We ran HSE06 on an Ag substitutional on Al (AgAl) in tetragonal Al1 In1 P2 [P-4m2] (remark: less sure for a partly filled d or f shell) and found that its acceptor ionization energy (0/1−) is 0.49 eV, its E_c − ε(0/1−) is 1.78 eV, its ε(1−/2−) − E_v is 0.98 eV and its E_c − ε(1−/2−) is 1.28 eV.

We ran r²SCAN+rVV10 on r²SCAN geometries on an extra Ti atom in organosilicate glass (SiCOH) with CH2 as a quarter of its bridges (Fermi level at mid-gap) (remark: not checked against measurements; the glass is a bond-switching model) and found that its equilibrium charge state is 1 e.

When a Mo substitutional on Zr (MoZr) in monoclinic ZrO2 (charge -1, spin 3/2, about C1 symmetry, nucleus: O with 3 Zr at 2.14 to 2.25 Å and 1 Mo at 2.16 Å, 2.16 Å from the atom with the most spin) is calculated with HSE06, the ¹⁷O isotropic hyperfine coupling constant is 1.43 MHz, the anisotropic ¹⁷O hyperfine coupling constant b (A∥ = a + 2b) is 1.08 MHz, the oxygen-17 quadrupole coupling constant (QCC) is -1.56 MHz, the asymmetry parameter η is 0.31, the Voronoi spin population of the atom is 0.059 electrons and the PAW-sphere s spin population of the atom is -0.001 electrons.

We ran rev-vdW-DF2 on SiH2I2 adsorbed on Co/Si-terminated CoSi(100) precovered with 3.2 Me-amd per nm² (1.56 nm² cell, Me-amd: N,N'-dimethylacetamidinate) (remark: it may split as it lands; the layer has a lower arrangement that the search missed) and found that its intramolecular I–Si bond length of the adsorbed species is 2.47 Å and its intramolecular Si–H bond length of the adsorbed species is 1.49 Å.

We ran r²SCAN on r²SCAN+rVV10 geometries on the reaction Si-CH3 + CH3OH → Si-OCH3 + CH4 of one molecule with one Si-CH3 bond in a-SiC:H (42 at.% H, Si40C44H60) (one Si–C bond (1.85 Å, chosen for a low saddle-point energy), Si under attack 4-fold coordinated by C, leaving C shared by 3 H and 1 Si at 105°, 111° and 116° to the bond) (remark: barely checked against measurements; the glass is a bond-switching model; probably about 0.2 eV too low, to judge by coupled cluster on molecules) and found that its E(TS) − E(free molecule) − E(empty glass) is 2.04 eV and its transition-state energy above the molecule's lowest state beside the bond is 1.51 eV.

We ran PBEsol ΔSCF on r²SCAN+rVV10 geometries on a Cl atom (bonded to Si, and to Al of the surface) of intact adsorbed SiH2Cl2 on bare a-Al2O3 surface (adsorbed at an areal density of 0.90/nm²) (remark: not checked against measurements; one small patch, and a learned potential made the glass; at best metastable, as a reacted form is lower) and found that its chemical shift ΔE_b of the chlorine 2p3/2 binding energy relative to chlorine bonded to silicon in SiH2Cl2 vapour is 0.26 eV.

When zinc blende AlN with Sr on 16.7% of the cation sites and Si on 16.7% of the cation sites (stress-free, one quasi-random Al32Sr8Si8N48 cell) is calculated with LDA (remark: the same calculation in HSE06 missed its lab check), the computed E_g (counting any defect levels) is 1.86 eV.

When an O atom (bonded to 3 Ga; 3.19 Å from the defect) at interstitial H (charge +1; as a hydroxyl; nearest metals Ga at 2.5 Å, Ga at 2.5 Å, Ga at 2.6 Å, Ga at 2.8 Å and Ga at 2.8 Å) in amorphous Ga2O3 is calculated with LAK on r²SCAN geometries (remark: such values missed their lab check; a learned potential made the glass), the ¹⁷O C_Q is 4.01 MHz.

We ran HSE06 ΔSCF on a Si atom (bonded to 4 Si at 2.36 to 2.51 Å; 4.2 Å from the defect's centre; 8.1 Å into the Si from the other interface) at interstitial H (charge -1; 8.1 Å into the Si from the interface) in a stack of Si3N4-covered Si(001) (remark: atoms' shifts narrowly missed their lab check; one small model of the interface; the frozen core made Si's shifts 12% too large in test molecules) and found that its ΔE_B(Si 2p) referenced to the mean E_B inside the Si without the defect is -0.75 eV.

We ran rev-vdW-DF2 on the band of the skeletal bend at N bonded to two Al and two C (mixed with the symmetric Al-N stretch of N bonded to two Al and two C; one mode per cell) at the reacting site after the step SiMe3* → SiMe2* + Me* (earlier: SiMe3(NMe2) dissociates at its bond to NMe2) on pristine Al(111) slab (lateral cell size 1.1 nm²) (remark: not checked against measurements; the product may have lower forms) and found that its per-cell infrared absorption intensity for light polarized normal to the surface is 2.7 km/mol.

We ran RPBE//rev-vdW-DF2 on TaCl2* + CH3* formation from Ta(CH3)Cl2* on the (10-11) plane of ε-TaN with a terminating N layer and found that its activation energy (E_a) relative to the adsorbed reactant state is 0.99 eV.

When As on Ga's site in zinc-blende GaP [F-43m] (charge -1, spin 1/2, about C3v symmetry, nucleus: P with 3 Ga at 2.33 to 2.35 Å and 1 As at 2.42 Å, 2.42 Å from the atom with the most spin, mean of 3 alike) is calculated with HSE06 (remark: the isotropic part lacks core polarization), the weakest principal phosphorus-31 hyperfine coupling is 67.9 MHz, the intermediate-magnitude principal value of the ³¹P hyperfine tensor is 68.8 MHz and the largest-magnitude eigenvalue of A(³¹P) is 193 MHz.

We ran transition-state theory on r²SCAN+rVV10 on the reaction Si-H + HBr → Si-Br + H2 of one molecule with one Si-H bond in hydrogenated silicon-rich silicon nitride (SRN, a-SiN:H, H atomic fraction 13%) represented by Si52N56H16 (representative 1.48 Å bond, attacked Si with 1 H, 2 N and 1 Si neighbours, leaving H with 1 Si neighbours) (remark: not checked against measurements; the glass is a bond-switching model; other bonds change too; the highest of 3 saddles; rough, as the saddle's unstable mode wasn't resolved; a higher saddle may lie on the way; no tunnelling or back reaction) and found that its log10 of the number of reactions per bond per second at 400 °C when equilibrated with the gas at 1 bar is -9.2 and its log10 of the number of reactions per bond per second at 900 °C when equilibrated with the gas at 1 bar is -3.1.

We ran r²SCAN on geometries relaxed in each spin on gaseous Ti(C13H21)(C7H7) (C13H21 has SMILES CC(C)(C)c1cc[c-](C(C)(C)C)c1, C7H7 has SMILES C1=CC=C[CH-]C=C1) (from the crystal with space group P21/c, 4 formula units per primitive cell, hypothetical packing copied from the Zr analogue) and found that its E[S = 1] − E[S = 0] is 99 kJ mol⁻¹.

We ran LAK ΔSCF on r²SCAN geometries on a Ga atom (neighbours O at 1.84 and 1.88 Å; H at 1.56 and 1.67 Å; nearest metal Zn at 2.93 Å; 1.55 Å from the defect) at an O vacancy holding two H (charge 0; as two H on metals; the missing O was bonded to 1 In, 1 Ga and 2 Zn; nearest metals Ga at 1.6 Å, Zn at 1.9 Å, In at 2.5 Å, Zn at 2.7 Å and Zn at 3.4 Å) in In-Ga-Zn oxide (amorphous, 4:2:3 metal atomic ratio) (remark: not checked against measurements; a learned potential made the glass) and found that its Ga 2p chemical shift in binding energy, referenced to the average of all Ga sites in the defect-free film is -0.08 eV.

When a C atom (in C2H6In; bonded to 3 H and In; one of 2 alike) of the adsorbed product of the step O-H* + InMe3 → O-InMe2* + CH4 on hydroxylated rutile SnO2(110), with 4.7 terminal OH and 4.7 bridging OH per nm² (coverage 0.78 per nm²) is calculated with r²SCAN on r²SCAN+rVV10 geometries (remark: the product may have lower forms), the Bader charge on C in the ground state is -0.43 e, the C Bader charge (core-hole state, incl. hole charge) is -1.23 e, the adsorbate's uptake of Bader electrons in response to core ionisation (overstates the charge transfer) is 0.14 and the range (max − min) of C 1s shifts over like atoms in the initial-state approximation is 0.11 eV.

When the ligand transfer F* + Si(CH3)3(OCH3) → OCH3* + SiF(CH3)3, which hands OCH3 to a top Zn atom (originally bonded to 4 F and 1 O) on fluorinated wurtzite ZnO(10-10) with 11.9 F/nm² (lateral cell area of 1.34 nm²) is calculated with rev-vdW-DF2//r²SCAN+rVV10 (remark: r2SCAN+rVV10 missed its lab check on barriers; a higher saddle may lie on the way; the surface is metastable, as it has a lower form), the activation energy from the adsorbed state is 0.62 eV, the relative energy of the transition state, with the separated reactants as zero is -0.05 eV, the reverse barrier from the adsorbed products is 0.86 eV and the overall energy barrier, desorption included (largest energy rise from any state to any later state) is 0.62 eV.

When Cr-doped rocksalt GaN with 4.17% of the cation sites substituted (relaxed lattice parameters and positions (zero stress), one Ga46Cr2N48 SQS, no configurational averaging) is calculated with LDA (remark: not checked against measurements), the unit-cell edge length a is 4.180 Å.

We ran r²SCAN on r²SCAN+rVV10 geometries on a C atom (in C4H8O; bonded to H, O and C, and to O of the surface) of reacted butanal (turned into C4H9O2 (with OH from the slab, on Ti)) on hydroxylated (001) surface of anatase TiO2 with 4.7 terminal OH groups per nm² (adsorbed at an areal density of 0.78/nm²) (remark: the real surface's full reconstruction is left out; other products may be lower) and found that its Bader charge on C in the ground state is 1.02 e, its C Bader charge (core-hole state, incl. hole charge) is -0.05 e and its adsorbate's uptake of Bader electrons in response to core ionisation (overstates the charge transfer) is 0.69.

When perovskite CaTiO3 with 2 Gd for Ca and 1 Ca vacancy in 8 formula units (lowest arrangement found, stress-free, space group Pm, pseudocubic axes a ≤ b ≤ c, single domain at 0 K and fixed strain) is calculated with r²SCAN+rVV10 with PBEsol's Born charges and ε∞ (remark: this method missed its lab check; the perovskite cell's tilts and polarity may come from its cation order; the cell is polar, so this may be a frozen ferroelectric's response; r2SCAN+rVV10 overestimates undoped CaTiO3's permittivity), the isotropic average of the static dielectric tensor is 90.4, the static dielectric constant along a is 103, the b-axis static dielectric constant is 107 and the zero-frequency relative permittivity for E ∥ c is 60.5.

When hexagonal SiC (4H, P6₃mc) with 3.0×10²¹ O atoms/cm³ occupying 6.25% of the C positions (periodic array of neutral dopants, hexagonal site beside 4 Si, at the undoped r2SCAN lattice, site symmetry m, no SOC) is calculated with r²SCAN (remark: not checked against measurements; the structure may be peculiar to so small a cell; another form is close in energy, and other methods may prefer it), the shift of the valence band maximum on doping, referenced to the host atomic cores is -0.185 eV, the remaining spectral weight at the top of the valence band is 82 % and the O contribution to the valence band maximum is 1.0 %.

We ran rev-vdW-DF2 on the S adatom on Mo(111) (sulfur in the energetically favored site, area density 1.9 nm⁻²) (remark: this method missed its lab check on pure metals) and found that its formation energy of adsorbed S from H2S(g) with H2(g) as by-product (negative means exothermic) is -2.79 eV.

When the reaction Ni(CH2CHCH2)(Cp)* → Ni(CH2CHCH)(Cp)* + H* on Si-terminated NiSi2(111) precovered with 5.2 CH3 per nm² (simulation cell of 1.15 nm² in the surface plane) is calculated with rev-vdW-DF2, the breaking C-H bond distance at the TS is 1.52 Å, the rigid-slab imaginary frequency at the first-order saddle point, given as a positive number is 691 cm-1, the total net Bader charge of the adsorbed species in the TS geometry is -0.92 e and the ZPE correction to the forward barrier is -0.21 eV.

We ran HSE06 on the B-Mg pair (BC–MgSi) in 4H-SiC (on the quasi-cubic site of C and the quasi-cubic site of Si, net spin 1 μB at charge +2 and 2 μB at charge +1) (remark: it has rearranged away from the named sites; one charge is never the lowest (negative U); the same atoms are lower as another defect) and found that its ε(2+/1+) − E_v is 1.52 eV and its E_c − ε(2+/1+) is 1.62 eV.

We ran LAK on r²SCAN geometries on an O atom (bonded to 4 In; 3.46 Å from the defect) at interstitial H (charge +1; as a hydroxyl; nearest metals In at 2.6 Å, In at 2.6 Å, In at 2.7 Å, Zn at 2.8 Å and Zn at 2.9 Å) in amorphous InZnO_x (In/Zn = 2/1) (remark: such values missed their lab check; a learned potential made the glass) and found that its ¹⁷O C_Q is 3.14 MHz.

When N on As's site with added H near the interface of Al2O3 on As-terminated In0.5Ga0.5As(001) (in the In0.5Ga0.5As, 3.8 Å away from interface 1 with Al2O3, top (001) face, arsenic termination) is calculated with r²SCAN (remark: one site in one model; one charge is only metastable; includes a wider rearrangement of the stack; the same calculation in HSE06 missed its lab check), the trap energy E_T − E_V for the +1/-1 transition, with respect to the In0.5Ga0.5As valence band is 0.45 eV and the trap energy E_T − E_V for the 0/-1 transition, with respect to the In0.5Ga0.5As valence band is 0.44 eV.

When an O atom (neighbours Ga at 1.83 Å (which has 4 O), Ga at 1.87 Å (4 O), Ga at 1.99 Å (5 O)) in amorphous Ga-Zn oxide (Ga:Zn = 5:1) (defect-free, quenched sample 4, 1 eV broadening, energy scale calibrated to ZnO's measured peak) is calculated with LAK with a full core hole on r²SCAN geometries (remark: not checked against measurements; a learned potential made the glass), the absolute height of the 1st of 5 peaks in the oxygen K-edge absorption spectrum is 1.01 Mb, the O K-edge absorption cross section at the 2nd of 5 peaks is 0.99 Mb, the O K-edge XANES peak cross-section (peak 3 of 5) is 0.68 Mb, the oxygen K-edge X-ray absorption cross section at peak 4 of 5 is 0.71 Mb and the oxygen K-edge X-ray absorption cross section at peak 5 of 5 is 0.44 Mb.

When the band of the symmetric Si-C stretch of CH3 bonded to Si (mixed with the symmetric Si-O stretch of O bonded to two Si; one mode per cell) at the reacting site before the step O-SiMe3* + ZrCl4 → O-ZrCl3* + SiMe3Cl (earlier: SiMe3(NMe2) binds at O-H and loses NMe2 as HNMe2) on (101)-oriented alpha-cristobalite SiO2 with 4.9 Q3 Si-OH surface sites per nm² (lateral cell size 1.6 nm²) is calculated with r²SCAN+rVV10 (remark: such values missed their lab check in r2SCAN+rVV10; less sure, as it couples to atoms that were held), the harmonic wavenumber is 600 cm-1 and the harmonic vibrational frequency upon H-to-D isotopic substitution is 545 cm-1.

When a Pt substitutional on B (PtB) in c-BN is calculated with DD-RSH-CAM (remark: spin-orbit coupling matters here, and is left out; less sure for a partly filled d or f shell), the ε(2+/1+) − E_v is 1.04 eV, the E_c − ε(2+/1+) is 5.50 eV, the ε(1+/0) − E_v is 2.08 eV, the donor ionization energy (1+/0) is 4.46 eV, the acceptor ionization energy (0/1−) is 4.05 eV and the E_c − ε(0/1−) is 2.49 eV.

When the P-P pair (PSi–PSi) in sinoite (Si2N2O) (charge state 0) is calculated with r²SCAN (remark: such values missed their lab check), the N 1s binding energy shift relative to defect-free bulk in the initial-state approximation (single atom 1.4 Å from the defect centre) is -1.32 eV, the N 1s binding energy shift relative to defect-free bulk in the initial-state approximation (single atom 1.7 Å from the defect centre) is 0.19 eV, the O 1s binding energy shift relative to defect-free bulk in the initial-state approximation (single atom 1.9 Å from the defect centre) is 0.36 eV, the N 1s binding energy shift relative to defect-free bulk in the initial-state approximation (single atom 2.1 Å from the defect centre) is 0.12 eV, the Si 2p binding energy shift relative to defect-free bulk in the initial-state approximation (single atom 2.4 Å from the defect centre) is 0.29 eV and the Si 2p binding energy shift relative to defect-free bulk in the initial-state approximation (single atom 2.7 Å from the defect centre) is -0.54 eV.

We ran r²SCAN on an In atom (bonded to 5 O; 2.41 Å from the defect) at interstitial H (charge +1; as a hydroxyl; nearest metals In at 2.4 Å, Zn at 2.5 Å, In at 2.6 Å, In at 2.7 Å and In at 3.0 Å) in In-Ga-Zn oxide (amorphous, 5:1:6 metal atomic ratio) (remark: such values missed their lab check, which had only other elements; a learned potential made the glass) and found that its ¹¹⁵In quadrupolar coupling constant C_Q is 49 MHz and its electric field gradient asymmetry parameter is 0.72.

We ran HSE06 on r²SCAN geometries on a Ga atom (bonded to 4 O; 2.30 Å from the defect) at interstitial H (charge -1; as a hydroxyl; nearest metals Ga at 2.3 Å, Zn at 2.4 Å, Ga at 2.6 Å, Ga at 2.7 Å and Zn at 2.8 Å) in amorphous GaZnO_x (Ga/Zn = 1/2) (remark: such values missed their lab check; a learned potential made the glass; it may ionize in a larger cell; metals trap two of the electrons, and in HSE06 such forms are almost never as stable as charge +1) and found that its C_Q (e²qQ/h) of ⁷¹Ga is 10.8 MHz.